Calculated properties

wz-GaN:Sr,Ge with 4.17% Sr and 4.17% Ge as percentages of all cation sites, cell relaxed to zero stress, single Ga44Sr2Ge2N48 SQS, all units switched together via the layered hexagonal phase by DFT (r2SCAN) (remark: the same calculation in r2SCAN+rVV10 missed its lab check; real films switch at far lower fields) => intrinsic coercive field from max. dE/dP along the path, forward switching 41.3 MV/cm, intrinsic coercive field from the maximum slope of the switching path, backward 41.5 MV/cm
α-cristobalite SiO2(101) with 4.9 single silanols per nm², band of the N-Si stretch of SiH bonded to two N and O (mixed with the symmetric N-C stretch of CH3 bonded to N; one mode per cell) at the reacting site after the step Hf-O-H* + SiH(NMe2)3 → Hf-O-SiH(NMe2)2* + HNMe2 (earlier: HfCl4 binds at O-H and loses Cl as HCl, then H2O replaces the grafted group's Cl with OH, releasing HCl (three times)), 1.6 nm² cell by rev-vdW-DF2 (remark: such values missed their lab check in r2SCAN+rVV10; the product may have lower forms) => band position (harmonic approximation) 590 1/cm
wurtzite zinc oxide, Na–vacancy defect pair (NaZn–VO), charge 0, spin 1/2, about Cs symmetry, nucleus: O with 4 Zn at 1.93 to 1.99 Å, 1.93 Å from the atom with the most spin, mean of 2 alike by hybrid DFT (HSE06) (remark: this charge is never the stable one) => N_p↑ − N_p↓ in the atom's PAW sphere 0.024 electrons
periclase (magnesium oxide), Sc at the Mg position (ScMg), charge 0, spin 1/2, about D4h symmetry, nucleus: O with 6 Mg at 2.10 to 2.11 Å, 3.64 Å from the atom with the most spin, mean of 8 alike by hybrid DFT (HSE06) => ¹⁷O hyperfine coupling (A_xx + A_yy + A_zz)/3 -0.14 MHz, electron–nuclear dipolar coupling constant T for ¹⁷O (A∥ = A_iso + 2T) -0.25 MHz, ¹⁷O quadrupole coupling constant 0.04 MHz, Voronoi atomic spin population ρ 0.001 electrons
reactant complex for gas-phase oxidative addition of H2S to W(CO)5 to give WH(SH)(CO)5, S = 0 by ωB97X-D3(BJ) => S–H distance (bond broken in the reaction) 1.34 Å, Mayer bond order for the sulfur–hydrogen bond that undergoes cleavage in the reaction 0.95, distance between the W and S atoms that become bonded in the reaction 2.55 Å, W-S MBO (bond formed on reaction) 0.56, distance between the W and H atoms that become bonded in the reaction 3.21 Å, W-H MBO (bond formed on reaction) 0.00
amorphous 4:1:1 indium-gallium-zinc oxide, Ga atom (bonded to 4 O at 1.82 to 1.88 Å), defect-free quenched configuration #7 by HSE06 on r2SCAN geometries (remark: such values missed their lab check; a learned potential made the glass) => NQCC C_Q for Ga-71 11.8 MHz
intergranular diffusion of Re along the Σ5 (210)[001] symmetrical tilt boundary in fcc Rh by DFT (PBEsol) (remark: the same calculation in r2SCAN missed its lab check; not relaxed in its magnetic state) => energy of the segregated solute minus that at its most stable site in bulk Rh -0.07 eV
bare RuAl(110), ordered monolayer of the amine C4H11N (R-NH2 → RNH2*, R = butyl) by rev-vdW-DF2 (remark: this kind of calculation missed its lab check; r2SCAN+rVV10's magnetism here may be an artefact) => molecular areal density of lowest energy per molecule (candidates 3.19, 3.99 and 5.32) 3.19 molecules/nm²
reaction 2 NiCp(NO)(g) + 3 Al(CH3)3(g) → Ni2Al3(s) + 2 CpH(g) + HCN(g) + 2 CO(g) + 1/2 N2(g) + 6 CH4(g) by ωB97M(2) with measured sublimation enthalpies and rev-vdW-DF2's formation energy of the solid (remark: the same calculation in ωB97M-V missed its lab check) => change in enthalpy on reaction, ΔH, at 298 K -6.05 eV
the reaction CH2CHC* → CHCHC* + H* on Al/Cu-terminated θ-CuAl2(101) by r2SCAN+rVV10//rev-vdW-DF2 (remark: the same calculation in rev-vdW-DF2 missed its lab check; the surface itself rearranges) => forward activation barrier from the adsorbed reactant 1.23 eV
a free-standing (0001) film of 6 cation layers cut from hexagonal (P-3m1) La2O3, indexed on a 3.9 × 3.9 × 6.1 Å cell, 2×2 cell, bare, doped with 1 Y for La per 53 Å² cell, dopants in the middle layers by r2SCAN+rVV10 (remark: not checked against measurements) => mean doping-induced bond-vector change in cation layer 1 from the surface, averaged over both faces 0.03 Å, mean doping-induced bond-vector change in cation layer 2 from the surface, averaged over both faces 0.03 Å, mean doping-induced bond-vector change in cation layer 3 from the surface, averaged over both faces 0.10 Å
tetragonal (P42/nmc) Hf0.5Zr0.5O2, clamped to the polar phase's (101) plane at -3% biaxial strain, in its own lowest orientation, one quasi-random Hf16Zr16O64 cell by r2SCAN+rVV10 (remark: this method missed its lab check) => film energy relative to the polar orthorhombic phase (Pca2_1) film 47.1 meV per formula unit